| Crystal | System | Method | Remark | Result |
|---|---|---|---|---|
| a-SiO₂ terminated by OH at an areal density of 4.1 nm⁻² | band of the symmetric C-H stretch of CH3 bonded to N (2 modes per cell) at the reacting site after the step O-H* + O-Hf(NEtMe)3* → (O)2Hf(NEtMe)2* + HNEtMe (earlier: Hf(NEtMe)4 binds at O-H and loses NEtMe as HNEtMe), 1.5 nm² supercell | r2SCAN+rVV10 | such values missed their lab check in r2SCAN+rVV10; one small patch, and a learned potential made the glass; the product may have lower forms | harmonic wave number of the lowest-energy mode in the band 2934 cm⁻¹; ω_harm (highest mode of the band) 2968 cm⁻¹ |
| (2×1) reconstruction of clean Si(001) | band of the bend of SiH bonded to three Si (2 modes per cell) at the reacting site after the step BH3(g) → BH2* + H* (at neighbouring atoms of two dimers in one row (bare Si and bare Ge)), 2.4 nm² supercell | r2SCAN+rVV10 | the product may have lower forms | harmonic wave number of the lowest-energy mode in the band 627 cm⁻¹; ω_harm (highest mode of the band) 634 cm⁻¹ |
| β-Si3N4(0001) with 6.0 NH2 and 6.0 NH per nm² | band of the umbrella of CH3 bonded to N (3 modes per cell) at the reacting site after the step N-H* + Hf(NEtMe)4 → N-Hf(NEtMe)3* + HNEtMe, 1.5 nm² cell | r2SCAN+rVV10 | such values missed their lab check in r2SCAN+rVV10; the product may have lower forms | harmonic wave number of the lowest-energy mode in the band 1428 cm⁻¹; ω_harm (highest mode of the band) 1435 cm⁻¹ |
| hydroxylated monoclinic HfO₂(1̄11) slab carrying 2.3 bridging and 2.3 terminal OH groups per square nanometer | band of the skeletal bend at Hf bonded to five O (mixed with the Hf-O stretch of O bonded to C and two Hf; the lower in wavenumber of 2 such; 2 modes per cell) at the reacting site after the step O-H* + Hf(OMe)4 → O-Hf(OMe)3* + MeOH, 1.3 nm² supercell | r2SCAN+rVV10 | such values missed their lab check in r2SCAN+rVV10; the product may have lower forms; less sure, as it couples to atoms that were held | harmonic wave number of the lowest-energy mode in the band 326 cm⁻¹; ω_harm (highest mode of the band) 345 cm⁻¹; ν̃_harm (E ⊥ surface) 334 cm⁻¹ |
| clean AlN(10-10) | band of the bend of NH bonded to three Al (2 modes per cell) at the reacting site after the step N2H4(g) → N2H3* + H* (at two bonded surface atoms (bare Al and bare N)), 1.2 nm² supercell | r2SCAN+rVV10 | the product may have lower forms | harmonic wave number of the lowest-energy mode in the band 876 cm⁻¹; ω_harm (highest mode of the band) 901 cm⁻¹; ν̃_harm (E ⊥ surface) 899 cm⁻¹; harmonic vibrational frequency (E ∥ surface) 887 cm⁻¹ |
| H-terminated Ge(100)-(2×1) (one H per dimer atom) | band of the antisymmetric deformation of CH3 bonded to N (4 modes per cell) at the reacting site after the step Ge-H* + SiMe3(NMe2) → Ge-NMe2* + SiHMe3, 1.3 nm² supercell | r2SCAN+rVV10 | the product may have lower forms | harmonic wave number of the lowest-energy mode in the band 1456 cm⁻¹; ω_harm (highest mode of the band) 1496 cm⁻¹ |
| α-Al₂O₃(0001) (hydroxylated, bridging OH: 15.3 nm⁻²) | band of the bend of OH bonded to two Al (the 3rd highest in wavenumber of 3 such; 2 modes per cell) at the reacting site before the step O-H* + O-HfCl3* → (O)2HfCl2* + HCl (earlier: HfCl4 binds at O-H and loses Cl as HCl), 1.4 nm² supercell | r2SCAN+rVV10 | such values missed their lab check in r2SCAN+rVV10; less sure, as it couples to atoms that were held | harmonic wave number of the lowest-energy mode in the band 789 cm⁻¹; ω_harm (highest mode of the band) 804 cm⁻¹ |